Simulation summary

aqueous complex formation ([Mn(C₂H₈N₂)(H₂O)₄]^2+ + C₂H₈N₂ = [Mn(C₂H₈N₂)₂(H₂O)₂]^2+ + 2 H₂O), ligand, in any protonation state: ethylenediamine by PBE0-D3(BJ)/SMD//B3LYP-D4 with 12 explicit outer waters (remark: the same calculation in ωB97M-V/SMD missed its lab check; the method's mean absolute error on like measurements is 3.3 log units; a structure keeps a stray imaginary mode) -> log K for binding at 25 °C 6.2
Nb_3 on hydroxylated α-Al₂O₃(0001) (15.3 bridging OH nm⁻²), lowest-energy flat-lying configuration by r2SCAN+rVV10 -> minimum intra-cluster Nb-Nb bond length 2.31 Å, nearest-neighbour distance to surface O 2.25 Å, Q_Bader of the cluster 0.31 e, Hirshfeld net spin population N↑ − N↓ of the cluster 0.5 Bohr magnetons, cluster–substrate binding energy excluding the relaxation of the detached cluster (positive = bound) 2.44 eV
aluminum nitride (AlN), complex of a substitutional Zr impurity at the Al site and a substitutional B impurity at the Al site (ZrAl–BAl), charge -1, spin 1, about Cs symmetry, nucleus: Al with 4 N at 1.90 to 1.91 Å, 2.97 Å from the atom with the most spin, mean of 2 alike by r2SCAN on HSE06 geometries (remark: sensitive to the k-mesh) -> aluminum-27 nuclear quadrupole coupling eQV_zz/h 3.70 MHz, Voronoi spin population of the atom 0.115 electrons
interstitial hydrogen in amorphous indium gallium oxide (In:Ga = 1:1), 180-atom model no. 6 by HSE06 (relaxed in HSE06) + transition-state theory with r2SCAN prefactors (remark: a learned potential made the glass; the activation energy is too high, to judge by measurements) -> log10 of the Arrhenius prefactor of the diffusivity in cm²/s for charge +1 between 100 and 400 °C -1.4
clean (110) facet of rutile-structured TiO₂, etch step *Ti + *OH + HF(g) → *Ti-F + H2O(g) (HF turning OH into H2O; once the site has reacted with 1 HF), 1.15 nm^2 surface supercell by HSE06-D3(BJ)//r2SCAN+rVV10 (remark: not checked against measurements; a better way to the gas may need less; sensitive to the slab's thickness) -> energy to desorb the gaseous product 1.64 eV
ScF₃ (bulk) in Pm-3m, etch reaction ScF3(s) + 2 CF3COOH(g) → ScF(CF3COO)2(g) + 2 HF(g) by ωB97M-V//r2SCAN+rVV10 (remark: only r2SCAN+rVV10 has a lab check's verdict) -> overall energy of reaction per atom etched 3.33 eV
interstitial Si near the interface of Si4O5N2 on Si(001), 4.4 Å into the amorphous Si4O5N2 from interface 1, bonded to 1 N + 1 O at charge +2, bonded to 1 H + 1 N + 1 O + 1 Si at charge 0 by HSE06 (remark: one site in one model; one charge is only metastable; the defect moves or rebonds away from this site; this method missed its lab check; includes rebonding) -> ε_vert(+1→0) − E_V(Si) 1.39 eV, energy gained by relaxing the defect in charge state 0 from the geometry of charge state +1 3.12 eV, 1D configuration coordinate offset ΔQ, charge states +1/0 22.8 amu^½ Å
a shorted capacitor of wurtzite Al0.67Sc0.33N (0001) between Ti-ended TiN(111) electrodes, 8 cation planes thick, ordered alloy with zigzag chains of the rarer cation, rock-salt TiN strained to fit the film, abrupt single-domain model, polarized from bottom to top, with one added N atom in the layer of cation plane 7 from the bottom, one per 55 Å², neutral cell by RPBE on r2SCAN+rVV10 geometries (remark: not checked against measurements; the electrode is strained by up to 5.6%; the defect may be spread over several sites) -> formation energy of the inserted nitrogen atom relative to N₂ at 0 K, uncorrected 3.02 eV
an O vacancy with added N near the interface of La-doped HfO2/SiO2 on Si(001), 0.2 Å into the amorphous HfO2 from interface 2, the first interface of SiO2 with HfO2 by HISS (remark: one site in one model; not checked against measurements) -> energy required to remove the N atom to a free neutral atom at fixed defect charge +1 2.40 eV, energy required to remove the N atom to a free neutral atom at fixed defect charge 0 5.17 eV
monoclinic HfO2 in P21/c, C on O's site next to Sr on Hf's site, charge -1, spin 1/2, on the O site with 3 Hf at a mean 2.08 Å, about C1 symmetry, nucleus: Hf with 7 O at 2.05 to 2.21 Å, 3.04 Å from the atom with the most spin by PBEsol on HSE06 geometries -> Voronoi spin population of the atom 0.012 electrons
Sc segregated to the coincidence interface between Mo(110) and Ru(0001), 1 solute per 1.05 nm², 15:16 surface unit cell match, twist angle 24.7°, Ru strain 3% and 0.9% by RPBE (remark: not checked against measurements; an idealized interface, with no sites tried inside the Ru) -> impurity segregation energy from substitutional solution in bulk molybdenum, energetically most favourable site (negative if bound) -0.36 eV
hexagonal lanthanum oxide in P3̄m1, complex of an O monovacancy and a substitutional Zr impurity at the La site (VO–ZrLa), charge +2, spin 1/2, on the O site with 4 La at a mean 2.39 Å, about C3v symmetry, nucleus: La with 7 O at 2.35 to 2.79 Å, 3.72 Å from the atom with the most spin by HSE06 (remark: hardly checked against measurements for such a metal; the orbital term is left out, and may be large; the isotropic part lacks core polarization) -> isotropic part of the ¹³⁹La hyperfine tensor 37.0 MHz, ¹³⁹La dipolar hyperfine term A_dip (A∥ = A_iso + 2A_dip) 3.43 MHz
TiSi2 in Cmcm, S trapped at a vacancy of Si, the lowest of the inequivalent Si sites, S next to 8 Si and 4 Ti by r2SCAN -> S LVM energy (lowest of 3 modes, fixed host) 28 meV, ħω_2 of S in the frozen host (ω_1 ≤ ω_2 ≤ ω_3) 29 meV, highest of the three localised-mode energies of sulfur (frozen host) 31 meV
a single Ag adatom at a B step (with a triangular microfacet) of Re(0001) by transition-state theory on PBEsol with r2SCAN+rVV10's prefactor (remark: the same calculation in r2SCAN+rVV10 missed its lab check on barriers; only a scale, as the barrier is under 3 kT) -> per-path rate constant for adatom hopping on the terrace at 250 °C 1.3e+11 s⁻¹, per-path rate constant for adatom hopping on the terrace at 400 °C 2.2e+11 s⁻¹
bare Ru(0001), band of the C-C stretch of CH3 bonded to C (mixed with the rock of CH3 bonded to C; the highest in wavenumber of 4 such; 2 modes per cell) at the reacting site after the step SiH3(NiPr2) → SiH3* + NiPr2*, 1.0 nm² cell by rev-vdW-DF2 (remark: not checked against measurements; the product may have lower forms) -> per-cell infrared absorption intensity for light polarized normal to the surface 2.2 km/mol
the gas-phase insertion SiCl(CH3)3 + SiHCl → CH3Si(CH3)2SiHCl2 by ωB97X-D3(BJ) -> entropy of reaction at 298 K and 1 bar -159.9 J/(mol K), ΔZPE of reaction 10.4 kJ mol⁻¹
(101)-oriented alpha-cristobalite SiO₂ with 4.9 Q3 Si-OH surface sites per nm², band of the O-H stretch of weakly hydrogen-bonded OH bonded to Al and Si (one mode per cell) at the reacting site after the step O-SiMe3* + AlMe2(OiPr) → O-AlMe(OiPr)* + SiMe4 (earlier: SiMe3(NMe2) binds at O-H and loses NMe2 as HNMe2), supercell cross-section 1.6 nm² by r2SCAN+rVV10 (remark: such values missed their lab check in r2SCAN+rVV10; the product may have lower forms) -> harmonic vibrational frequency 3614 1/cm, harmonic frequency with H replaced by D 2631 1/cm
amorphous Ga-Zn oxide (Ga:Zn = 5:1), Ga atom (bonded to 4 O; 3.97 Å from the defect) at an O vacancy holding one H (charge +1; as H on metal; the missing O was bonded to 3 Ga and 1 Zn; nearest metals Ga at 1.7 Å, Ga at 2.1 Å, Ga at 2.3 Å, Zn at 2.8 Å and Ga at 3.5 Å) by LAK on r2SCAN geometries (remark: such values missed their lab check; a learned potential made the glass) -> C_Q(⁷¹Ga) 21.2 MHz
amorphous In-Ga-Zn-O (In:Ga:Zn = 3:2:1), H atom (of a hydroxyl; nearest O at 0.970 and 2.44 Å; its O has Ga at 1.89 Å (which has 4 O), In at 2.22 Å (6 O); H at 1.60 Å) at an O vacancy holding two H (charge +2; as one H on metal and a hydroxyl; the missing O was bonded to 1 In, 1 Ga and 1 Zn; nearest metals Zn at 1.9 Å, Ga at 1.9 Å, In at 2.3 Å, Ga at 3.3 Å and In at 3.7 Å) by r2SCAN (remark: such values missed their lab check, which had only other elements; a learned potential made the glass) -> C_Q(²H) 0.278 MHz, EFG asymmetry parameter η 0.08
amorphous Si₂N₂O surface with 1.7 NH₂/nm², 3.4 OH/nm² and 3.4 NH/nm², etch step (*N)(*O)2Si(OH) + H2O(g) → (*O)2Si(OH)2 + *NH (H2O breaking the Si-N back bond), surface Si with pre-reaction bonds to O of 1.62, 1.63 and 1.63 Å and to N of 1.71 Å, of which the 1.71 Å one breaks, lateral cell area 1.18 nm² by r2SCAN+rVV10 (remark: its edge-sharing tetrahedra may be unusually reactive; one patch of a glass that a learned potential made; one site of one small amorphous model; the surface is metastable, as it has a lower form) -> calculated band gap of the thin slab with adsorbed products, including surface states 4.41 eV
bare zinc-blende ZnS(110), C atom (bonded to 2 H, C and S) of intact adsorbed EtSH, areal coverage of 0.82 per square nanometer by PBEsol ΔSCF on r2SCAN+rVV10 geometries (remark: its lab check passed, but had no case like this) -> E_B(C 1s) (adsorbate-free surface E_vac = 0, calibrated to one experimental line) 291.07 eV
amorphous In-Ga-Zn-O (In:Ga:Zn = 2:3:1), Zn atom (bonded to 4 O and 1 H; to 4 O without the defect; 2.03 Å from the defect) at an O vacancy holding one H (charge +1; as H on metal; the missing O was bonded to 2 Ga and 1 Zn; nearest metals Ga at 1.7 Å, Ga at 1.7 Å, Zn at 2.6 Å, Ga at 3.5 Å and Zn at 3.5 Å) by r2SCAN (remark: not checked against measurements; a learned potential made the glass; includes a lasting rearrangement of the glass; without the cell's charged background, about 0.2 eV higher per unit of positive charge; with the core hole its sign may differ) -> initial-state zinc 1s core-electron binding energy minus its mean value in the film without defects 0.49 eV, initial-state Zn 1s core-level shift (CLS) from the same atom's binding energy in the pristine structure 0.41 eV
Al,Ta-codoped polar orthorhombic ZrO₂ (Pca2₁) with 6.25% Al and 6.25% Ta on the cation sites, ε = 0% (biaxial), (001) film, Zr₂₈Al₂Ta₂O₆₄ SQS supercell, uniform P reversal, oxygen moving across the cation planes via a Pbcm structure by r2SCAN+rVV10 -> average displacement of the anions with respect to the cations 0.776 Å, Z* of an anion averaged over its travel -2.02 e
diamond cubic Si in Fd-3m, Ga on Si's site next to interstitial Cr, charge +1, spin 2, about Cs symmetry, nucleus: Cr with 1 Ga at 2.46 Å and 9 Si at 2.52 to 2.82 Å, part of the defect and with the most spin by DD-PBE0 on HSE06 geometries (remark: not checked against measurements) -> ⁵³Cr quadrupolar coupling constant C_Q 13.5 MHz